Computed values

With optB88-vdW, we obtain for Pd substituting for Pt in CaLaPt4 [F-43m] (1 in 16) (remark: doubtful: it includes the strain energy of another functional's geometry) a substitution energy of 0.4 eV. With PET-OMat-S (machine-learned potential), we obtain for a neutral H interstitial in ZrNb2MoS8 [Imm2] (24-atom cell, from the pure elements) (remark: doubtful: it includes the strain energy of another functional's geometry) a formation energy of -0.4 eV. Calculations on ZrCoSi₃ [Cmmm, #65] with r²SCAN yield a formation energy of -0.6 eV per atom. Calculations on a (100)-oriented trirutile Ta₂VO₆ surface (slab thickness = 7.1 Å) with r²SCAN (remark: not the ground state) yield a largest spin moment on one atom of 2.200 μB.